Computed values

Within DFT-r2SCAN, the (110) surface of PdCuAl2 (Fm-3m) (12.7 Å film) is found to have a surface energy per unit area of 1.2 J m-2.
Na6P2SbSe7 (R3m) (far pair) was studied in DFT-r2SCAN, where its unit cell dimension a equals 10.38 Å, its unit-cell parameter c equals 26.05 Å and its minimum Sb–Sb separation equals 6.393 Å.
Within OFR2, Ge1 Mg3 Rh3 (R-3m) is found to have a DOS within ~0.4 eV of EF of 0.223 states/eV per atom.
A (101) slab of Co2 Si2 Sm1 (I4/mmm) (t_film = 10.8 Å) was studied in DFT-PBEsol, where its mean nearest-neighbour distance equals 2.355 Å, its film thickness measured between the outermost atomic centers equals 9.902 Å and its shortest interatomic distance equals 2.137 Å.